Calculated properties

Within RPBE//r²SCAN+rVV10, the reaction C4H7O2* + H2 → nPrCOOH + H* at a full inhibitor layer of butanoic acid (bound by nPrCOOH → C4H7O2* + ½ H2; 5.6 per nm²) on clean TiN (100) facet (1.78 nm² periodic slab model) (remark: r2SCAN+rVV10 missed its lab check on layers' densities and losses; other bonds change too) is found to have an activation energy E$_{a}$ referenced to the adsorbed state of 2.75 eV, an E$_{TS}$ relative to the separated reactants of 2.85 eV, an energy of the adsorbed products relative to the separated reactants of 1.56 eV, an overall energy change of reaction from isolated reactants to isolated products of 0.58 eV and an E$_{des}$ of the gaseous product of -0.98 eV.

Within optB88-vdW//r²SCAN+rVV10, the reaction [C4H7O]* + MoCl5 → Cl* + [C4H7O]MoCl4* at a full inhibitor layer of butanal (bound by butanal → C4H7O* + ½ H2; 5.4 per nm²) on clean Pt(111) (1.67 nm² periodic slab model) (remark: not checked against measurements; an unconfirmed saddle; the adsorbed precursor is ionized, so this holds only at about one per cell; the reference layer relaxed to a lower form) is found to have an activation energy E$_{a}$ referenced to the adsorbed state of 2.32 eV.